Computed values

PBEsol run on N2TiZr(110) [No. 123], 8.8 Å film finished: near-Fermi-level density of states (DOS, window half-width ≈ 0.2 eV) = 0.459 states/eV per atom
PBE run on Pt2Pd3 [C2/m] finished: near-Fermi-level density of states (DOS, window half-width ≈ 0.2 eV) = 2.006 states/eV per atom
rev-vdW-DF2 run on C40 tantalum digermanide finished: near-Fermi-level density of states (DOS, window half-width ≈ 0.2 eV) = 0.382 states/eV per atom
LDA run on S4SnV [No. 10] finished: near-Fermi-level density of states (DOS, window half-width ≈ 0.2 eV) = 0.457 states/eV per atom, electron spin polarization in an energy window around EF = 31.98 %, maximum atom-resolved spin moment = 0.666 μB
r2SCAN run on HfSe [No. 187] finished: near-Fermi-level density of states (DOS, window half-width ≈ 0.2 eV) = 0.075 states/eV per atom
PBEsol run on 4H-elemental silver(0001), 16.9 Å film finished: near-Fermi-level density of states (DOS, window half-width ≈ 0.2 eV) = 0.295 states/eV per atom
r2SCAN+rVV10 run on Al3CoNi2(10-10) [No. 164], 7.0 Å film finished: near-Fermi-level density of states (DOS, window half-width ≈ 0.2 eV) = 0.554 states/eV per atom
PBE run on BiLi5(10-10) [No. 155], 4.5 Å film finished: near-Fermi-level density of states (DOS, window half-width ≈ 0.2 eV) = 0.412 states/eV per atom